compound & symmetry & method & Hill shear modulus [GPa] & modulus of elasticity (Hill average) [GPa] & second-order elastic constant C11 [GPa] & second-order elastic constant C12 [GPa] & second-order elastic constant C13 [GPa] & second-order elastic constant C33 [GPa] \\
\hline
MgZr2Mo & P4/mmm & PET-MAD-S 1.6 (machine-learned potential) & 29.05 & 76.57 & 146.4 & 54.29 & 51.05 & 70.36 \\